First-principles data

Crystal & Symmetry & Case & Method & Remark & Result \\
\hline
Mo2 Nb1 Se4 Te2 & - & Bi$_{\mathrm{Mo}}$ (next to 6 Se) in a sheet, 1 in 6 & PBEsol & - & density of electronic states g(E) within roughly 0.4 eV on either side of the Fermi level 0.441 states/eV per atom \\
monoclinic S4 Se4 Sn3 Ta1 & P2/m, no. 10 & - & r2SCAN+D3(BJ) & - & density of electronic states g(E) within roughly 0.4 eV on either side of the Fermi level 0.162 states/eV per atom \\
rhombohedral Al3 As5 B1 In1 & R3m, no. 160 & (11$\bar{2}$0) face, 5.9 Å film & TASK & - & ionization energy 4.80 eV \\
Co4Sb4Te3S & P1 & - & MACE-MPA-0 (machine-learned potential) & - & G$_H$ 57.31 GPa; E$_{Hill}$ 145.1 GPa; maximum zone-centre vibrational frequency of the computational cell 267.3 cm-1; E$_{mix}$ (ref. CoSbS and CoSbTe, both P21/c) 43.54 meV per atom; ν (Hill average) 0.266; longitudinal wave velocity of the polycrystalline aggregate 4.799 km s⁻¹ \\
Sc2O2ClBr & Pmm2 & - & LDA & doubtful: it includes the strain energy of another functional's geometry & formation enthalpy -3.21 eV per atom \\
monoclinic Ba1 H2 S1 Sr1 & C2/m, no. 12 & - & PET-MAD-S 1.6 (machine-learned potential) & - & polycrystalline shear wave velocity 2.877 km s⁻¹; θ$_D$^el 331.4 K \\
HfTaC2 & P4/nmm & (100) surface, 8.0 Å film & r²SCAN & doubtful: it includes the strain energy of another functional's geometry & E$_{surf}$ 3.59 J/m2 \\
hexagonal Ba1 Cu3 Pd2 & P6/mmm, no. 191 & Ba$_{\mathrm{i}}^{0}$, 36-atom cell, from the pure elements & MACE-MPA-0 (machine-learned potential) & - & defect formation enthalpy ΔH$_f$ 2.61 eV \\
orthorhombic Ga2 Ir1 La5 & Pbam, no. 55 & (010) face, 6.0 Å film & SevenNet-0 (machine-learned potential) & - & E$_{surf}$ 0.55 J/m2 \\
tetragonal Ga1 Pd3 Sr1 & P4/nmm, no. 129 & - & PBEsol & - & cell volume per atom 19.2 Å^3/atom \\
rhombohedral Al1 C1 Ti3 & R$\bar{3}$m, no. 166 & Mo$_{\mathrm{Al}}$, 1 in 7 & r2SCAN+rVV10 & - & density of electronic states g(E) within roughly 0.4 eV on either side of the Fermi level 0.562 states/eV per atom \\
orthorhombic Cu1 Ti2 V2 & Fmmm, no. 69 & - & PBEsol & - & density of electronic states g(E) within roughly 0.4 eV on either side of the Fermi level 1.212 states/eV per atom \\